Crystal  Symmetry  System  Functional  Remark  Result
amorphous In-Zn oxide (In:Zn = 1:1)  -  O atom (bonded to 3 In and 1 Zn; to 2 In and 2 Zn without the defect; 2.70 Å from the defect) at interstitial H (charge -1; as H on metal; nearest metals Zn at 1.6 Å, Zn at 1.8 Å, In at 2.6 Å, In at 2.8 Å and Zn at 3.2 Å)  DFT (r2SCAN)  not checked against measurements; a learned potential made the glass; usually not the lowest form at this charge; includes a lasting rearrangement of the glass; without the cell's charged background, about 0.2 eV higher per unit of positive charge; with the core hole its sign may differ  initial-state O 1s binding-energy shift (relative to its element's mean in the defect-free film) 0.11 eV; initial-state O 1s binding-energy shift (relative to the same atom without the defect) -0.03 eV
gaseous RhCp  -  name: (cyclopentadienyl)rhodium  binary-encounter-Bethe (BEB) theory on Hartree-Fock orbitals with an ωB97M-V threshold  not checked against measurements; Hartree-Fock's electronic state may differ from DFT's  electron-impact ionization rate coefficient (Maxwellian electrons, kT = 2 eV) 1.5e-15 m³/s; electron-impact ionization rate coefficient (Maxwellian electrons, kT = 3 eV) 7.4e-15 m³/s; electron-impact ionization rate coefficient (Maxwellian electrons, kT = 5 eV) 3.4e-14 m³/s; electron-impact ionization rate coefficient (Maxwellian electrons, kT = 10 eV) 1.4e-13 m³/s
missing O atom near the interface of amorphous Al2O3 with amorphous InGaZnO4  -  1.6 Å into the amorphous InGaZnO4 from interface 2, total charge +2, reaction: H in the O vacancy + H on a nearby anion → the vacancy + H2  hybrid DFT (HSE06)  one path at one site in one model; the reactants have a lower arrangement; not checked against measurements  forward barrier 1.27 eV
monoclinic AuAl  P21/m  chlorine dopant on an aluminum site, the 2e Al site whose nearest neighbor is Au at 2.59 Å, cell with β = 92°  DFT (PBEsol)  not checked against measurements; may depend on the cell's size  formation energy relative to that of Cl's most stable site (extreme Au-rich limit, where a native defect costs no energy) 0.37 eV; formation energy relative to that of Cl's most stable site (extreme Al-rich limit, where a native defect costs no energy) 2.28 eV; formation energy relative to that of Cl's most stable site (chemical potentials midway between their two extremes) 1.32 eV
gaseous NbCl5(OH2)⁺  -  doublet, cation of: aquapentachloroniobium  ωB97X-D3(BJ)  -  Hirshfeld charge on the Nb atom 0.76 e; least positive Hirshfeld charge on one Cl atom -0.04 e; most positive Hirshfeld charge on one Cl atom 0.04 e; Hirshfeld charge on the aqua ligand 0.25 e; Hirshfeld spin population on the Nb atom 0.01; lowest Hirshfeld spin population on one Cl atom 0.00
aqueous [Hf(OH)2(H2O)6]²⁺ ion  -  triangular dodecahedron, spin multiplicity 1  ωB97M-V/SMD//B3LYP-D4 with no outer waters  -  intrinsic atomic orbital charge on Hf 1.75 e; mean intrinsic atomic orbital charge per water ligand 0.20 e; mean intrinsic atomic orbital charge per hydroxide ligand -0.47 e; intrinsic atomic orbital charge on the most positive H 0.444 e
low-cristobalite SiO2 (101) facet carrying trimethylsilyloxy groups at 2.4/nm² and OH at 2.4/nm²  -  surface C atom (bonded to 3 H and Si; 1.9 Å below the surface's top heavy atom; one of 2 alike)  HSE06 ΔSCF on r2SCAN+rVV10 geometries  its lab check passed, but had no case like this; one of several forms of this termination  core-level C 1s binding energy (from the vacuum level, calibrated to one measured line) 288.61 eV
underdense amorphous InGaZnO4 of density 5.53 g/cm³  -  Zn atom (bonded to 4 O at 1.84 to 2.12 Å), quenched sample no. 3, free of defects  DFT (r2SCAN)  such values missed their lab check; a learned potential made the glass  quadrupole coupling C_Q of ⁶⁷Zn -30.5 MHz; field-gradient asymmetry η 0.50
CH2CCHCH(ads) → CH2CCHC(ads) + H(ads) on the Rh(111) surface  -  -  harmonic transition-state theory on r2SCAN+rVV10//rev-vdW-DF2  the same calculation in rev-vdW-DF2 missed its lab check on barriers; the slab's lower magnetic state isn't used  log10 of the forward rate constant in s⁻¹ (200 °C) 8.7; log10 of the forward rate constant in s⁻¹ (300 °C) 9.5; log10 of the forward rate constant in s⁻¹ (400 °C) 10.0; log10 of the backward rate constant in s⁻¹ (300 °C, per site at unit coverages) 8.0
gaseous Ru(allyl)Br(CO)  -  name: (allyl)bromo(carbonyl)ruthenium  ωB97M-V without VV10//ωB97X-D3(BJ)  -  dipole moment 4.56 D
amorphous MoO3 with 4.1 OH per nm² (a model of molybdenum's native oxide)  -  reaction RuO4 → RuO4 (which only trades O with the surface, and is left with no bond to it), 1.46 nm² cell, gas at 10 Pa  transition-state theory on HSE06-D3(BJ)//r2SCAN+rVV10  r2SCAN+rVV10 missed its lab check on sticking probabilities; an upper limit; from a constrained structure, not a true saddle; one patch of a glass that a learned potential made; with estimated vibrations  Arrhenius activation energy of the reaction from the adsorbed state (250 °C) 1.44 eV; log10 of the rate constant of the reaction from the adsorbed state in s⁻¹ (250 °C) -0.7; log10 of the forward rate per site in s⁻¹, ignoring the reverse reaction (250 °C) -9.1
gas-phase reaction [Mg(NHMe)2]2 → 2 Mg(NHMe)2  -  -  a collision-limit estimate on PBE0-D3(BJ)  not checked against measurements  log10 of an upper bound on the high-pressure rate constant in s⁻¹ (200 °C) -8.9; log10 of an upper bound on the high-pressure rate constant in s⁻¹ (300 °C) -3.9; log10 of an upper bound on the high-pressure rate constant in s⁻¹ (400 °C) -0.4